{"compound": "low-density a-InGaZnO4 (ρ = 5.53 g/cm³)", "system": "Zn atom (bonded to 4 O; 2.56 Å from the defect) at interstitial H (charge +1; as a hydroxyl; nearest metals Ga at 2.3 Å, Zn at 2.6 Å, Zn at 2.7 Å, Ga at 2.9 Å and In at 3.1 Å)", "method": "r²SCAN", "remark": "not checked against measurements; a learned potential made the glass; without the cell's charged background, about 0.2 eV higher per unit of positive charge; with the core hole its sign may differ", "Zn 1s binding energy shift in the initial-state approximation, relative to the Zn mean in the pristine film [eV]": -0.01, "ΔEB(Zn 1s, initial state) with respect to the same site in the defect-free cell [eV]": 0.63}